First-principles data

formula	symmetry	system	theory	remark	result	observed
Fe4Co3Pt	Cmmm	-1% uniaxial strain along [010]	PBE	-	magnetic moment per atom 2.13 μB per atom	-
In2GeSiO7	Cm	[100] axis strained by +1.5%, remaining dimensions unchanged	PBEsol	-	computed minimum direct energy gap 2.324 eV	-
gallium bismuthide	R-3m	-	PBEsol	doubtful: it includes the strain energy of another functional's geometry	total energy with respect to the CsCl structure type 47.10 meV per atom	-
Cs2SnBr3I3	R3m	under biaxial strain of +2% in the (11-20) plane, other dimensions fixed	HSE06@PBE	-	computed minimum direct energy gap 1.486 eV	unstrained Cs2SnBr3I3 (cubic, Fm-3m): band gap 1.43 eV
InSb	Cmcm	-	SevenNet-0 (machine-learned potential)	doubtful	formation energy per atom -0.03 eV atom⁻¹	InSb (F-43m): formation enthalpy -30.5 kJ/mol (298.15 K)
antiperovskite NiFe3N	-	-	PBEsol	-	V/N 10.4 Å³ per atom	-
ordered Sc0.75In0.25N	C2/m	(001) in-plane biaxial strain of -0.5%	LDA	-	computed band gap 0.89 eV	-
Co3NiCu3Zn	P-6m2	-	MACE-MPA-0 (machine-learned potential)	-	elastic stiffness constant C44 45.42 GPa	-
anatase-type ZrO2	I41/amd	-	PBE	-	total energy with respect to the P21/c structure 7.35 meV per atom	-
Li2TaVO6	R-3	-	PBEsol	-	hole effective mass (harmonic mean over directions) 1.826 mₑ	-
CdZn2O3	I-4m2	(001) in-plane biaxial strain of -0.75%	PBEsol	-	V/N 13.1 Å³ per atom	-
TaNb3O8	Cmmm	-	SevenNet-0 (machine-learned potential)	without LO-TO splitting	highest-frequency Γ mode without LO–TO splitting 601 cm^-1	-
ErFe4As12	Im-3	-	PBE	-	formation energy per atom -0.34 eV atom⁻¹	-
B2 CoFe	-	under uniaxial strain of -1% in the [110] direction	WC	-	computed band gap 0.00 eV	unstrained CoFe (phase not stated): band gap 0 eV (metallic, no gap)
HfCrN2	P-6m2	-	r2SCAN	-	magnetic moment per atom 0.58 μB per atom	-
SnWO5	I4mm	-	PBEsol	doubtful	hole effective mass (harmonic mean over directions) 1.506 mₑ	-